Computed values

Q: What does HISS give for the Se_Cl defect in a sheet of ZrBrCl (Se doping level: 8.33%) (remark: doubtful)?
A: The electron affinity is 3.90 eV.

Q: What does WC give for the (110) surface of ordered PbSe0.5Te0.5 (P2/m) (7.7 Å thick)?
A: The electron affinity is 3.90 eV.

Task: estimate the r²SCAN+D3(BJ) result for the (11-20) surface of CdZn2S2Te (P3m1) (6.1 Å thick).
Answer: electron affinity 3.62 eV

Task: estimate the HSE06 result for the (110) surface of Rb2TeSe2 (Cmc21) (12.7 Å thick).
Answer: electron affinity 2.50 eV

Q: What does MGGAC give for the (110) surface of pyrite NaO2 (7.7 Å thick)?
A: The electron affinity is 3.19 eV.

Q: What does HSE06 give for the (010) surface of Cs2SrSn2Se4 (C2/m) (6.3 Å thick) (remark: doubtful: the cells may differ in a second way, such as a distortion that only some of them made, so their differences needn't come from the stated change)?
A: The electron affinity is 2.43 eV.

Q: What does SG4 give for the (11-20) surface of LaPdP (P63/mmc) (4.2 Å thick)?
A: The electron affinity is 3.01 eV.

Task: estimate the HISS result for the (110) surface of LiSb3O4Cl2 (Amm2) (3.7 Å thick).
Answer: electron affinity 2.13 eV

Task: estimate the PBEsol result for the (010) surface of Sr2Ag2ZrS5 (C2/m) (5.8 Å thick).
Answer: electron affinity 4.58 eV

Q: What does PBEsol give for a neutral Ag-on-Se antisite (3-fold site) in a sheet of AgBSe2 (32-atom cell) (remark: doubtful)?
A: The electron affinity is 4.20 eV.

Q: What does PBEsol+D3(BJ) give for the (110) surface of cubic Ca2Sn (Fm-3m) (10.6 Å film)?
A: The electron affinity is 2.16 eV.

Task: estimate the HISS result for the (100) surface of Zn2CdTe3 (Cmc21) (19.7 Å thick).
Answer: electron affinity 3.39 eV

Q: What does MGGAC give for the (001) surface of BaTeO4 (P21/c) (13.5 Å thick)?
A: The electron affinity is 2.14 eV.

Q: What does r²SCAN+D3(BJ) give for a two-dimensional structure of ThNI (P4/nmm) (1L)?
A: The electron affinity is 3.05 eV.

Q: What does HSEsol give for the (100) surface of BeCd3Te4 (I-42m) (6.3 Å film)?
A: The electron affinity is 4.45 eV.

Q: What does optPBE-vdW give for the (110) surface of AuAlS2 (P2/c) (9.4 Å thick)?
A: The electron affinity is 4.93 eV.

Q: What does r²SCAN+D3(BJ)+SOC give for the (11-20) surface of Cs2KI3 (P-3m1) (10.5 Å thick)?
A: The electron affinity is 1.26 eV.

Q: What does HSE06 give for the (11-20) surface of Hg2Zn3Se3Te2 (R3m) (8.5 Å film)?
A: The electron affinity is 3.93 eV.

Q: What does PBEsol give for the (100) surface of LaAuO3 (P21/m) (11.4 Å thick)?
A: The electron affinity is 2.58 eV.

Q: What does revTPSS give for the Bi_Se defect (site 2 of 4) in a sheet of WMo2Se4Te2 (1 of 12 replaced) (remark: doubtful)?
A: The electron affinity is 5.20 eV.

Task: estimate the rVV10 result for a sheet of YInI6 (C2) (1 layer).
Answer: electron affinity 4.94 eV

Task: estimate the HSE12 result for the (11-20) surface of K4ZnSb2 (R-3m) (11.9 Å thick).
Answer: electron affinity 2.07 eV

Task: estimate the r²SCAN+D3(BJ)-ATM result for the (10-10) surface of Sc2Zn2O5 (P-3m1) (8.3 Å thick).
Answer: electron affinity 3.69 eV

Q: What does rVV10 give for a two-dimensional structure of InTaOBr4 (C2) (1L)?
A: The electron affinity is 5.20 eV.